We ran r²SCAN+rVV10 on ordered Cs0.5Na0.5MgSb0.5As0.5 in Imm2, orthorhombic (remark: doubtful: it includes the strain energy of another functional's geometry) and found that its energy of mixing ΔE_mix (reference states: CsNaMg2Sb2 and CsNaMg2As2, both in space group P4mm) is 7.517 meV per atom.